{"compound": "Mg4SnSiO8", "space_group": "F-43m, no. 216", "method": "MACE-MPA-0 (machine-learned potential)", "K0 [GPa]": 158}